r2SCAN+rVV10 gives a 4-atom Bi cluster on the bare TaC(100) surface (lowest-energy flat-lying configuration) a shortest Bi-Bi internuclear distance in the cluster of 2.95 Å, a distance to the nearest surface C atom of 2.30 Å, a net Bader charge of the cluster of -0.43 e, a net spin magnetization of the cluster by Hirshfeld partitioning of 0.0 μB and an energy to detach the cluster from the support with its shape held frozen (positive if bound) of 6.30 eV.
r2SCAN+rVV10 gives a 5-atom Bi cluster on the bare TiC(100) surface (lowest-energy flat-lying configuration) a shortest Bi-Bi internuclear distance in the cluster of 3.17 Å, a distance to the nearest surface C atom of 2.26 Å, a net Bader charge of the cluster of 0.64 e, a net spin magnetization of the cluster by Hirshfeld partitioning of 0.0 μB and an energy to detach the cluster from the support with its shape held frozen (positive if bound) of 9.64 eV.
r2SCAN+rVV10 predicts that a 2-atom bismuth cluster supported on monolayer SnS₂ in the 1T phase (lowest-energy flat-lying configuration) has a shortest Bi-Bi internuclear distance in the cluster of 2.86 Å, a distance to the nearest surface S atom of 2.58 Å, a net Bader charge of the cluster of 0.72 e, a net spin magnetization of the cluster by Hirshfeld partitioning of 0.0 μB and an energy to detach the cluster from the support with its shape held frozen (positive if bound) of 0.53 eV.